DFT results

PET-OMat predicts that Sr2CeZrO6 [P21/c] (temperature: 2400) has a linear thermal expansivity α averaged over 300–2400 K in MD with a foundation potential of 15.5 ppm/K.
PET-MAD predicts that BaLaScHfO$_6$ [#146] (temperature: 2400) has a linear thermal expansivity α averaged over 300–2400 K in MD with a foundation potential of 12.0 ppm/K.